InGaZnO4 [P2/m], vacancy of In next to a vacancy of O, Ga and Zn ordered in rows, charge 0, spin 1/2, on the In site with 6 O at a mean 2.19 Å and the O site with 3 In and 1 Zn at a mean 2.12 Å, about Cs symmetry; PBEsol on HSE06 geometries; net spin on all the Ga atoms 0.00 electrons; net spin on all the In atoms -0.01 electrons; net spin on all the O atoms 0.95 electrons; net spin on all the Zn atoms 0.07 electrons
β-Ga2O3, vacancy-N pair (V_O–N_O), charge 0, spin 1/2, on the O site with 3 Ga at a mean 1.91 Å and the O site with 4 Ga at a mean 2.01 Å, about Cs symmetry; PBEsol on HSE06 geometries (remark: this charge is never the stable one); net spin on all the Ga atoms 0.60 electrons; net spin on all the N atoms 0.03 electrons; net spin on all the O atoms 0.37 electrons
GaN, vacancy-Mg pair (V_N–Mg_Ga), charge +1, spin 1/2, about Cs symmetry; PBEsol on HSE06 geometries (remark: this charge is never the stable one); net spin on all the Ga atoms 0.53 electrons; net spin on all the Mg atoms 0.11 electrons; net spin on all the N atoms 0.36 electrons
rutile TiO2 [P42/mnm, #136], Ga replacing Ti (Ga_Ti), charge +1, spin 1, about Cs symmetry; PBEsol on HSE06 geometries; net spin on all the Ga atoms -0.01 electrons; net spin on all the O atoms 2.17 electrons; net spin on all the Ti atoms -0.16 electrons
GaP, P vacancy (V_P), charge -2, spin 1/2, about C2 symmetry; HSE06 (remark: this charge is never the stable one); net spin on all the Ga atoms 0.62 electrons; net spin on all the P atoms 0.38 electrons
Si, Ga-Ga pair (Ga_Si–Ga_Si), charge -1, spin 1/2, about D3d symmetry; PBEsol on HSE06 geometries; net spin on all the Ga atoms 0.40 electrons; net spin on all the Si atoms 0.61 electrons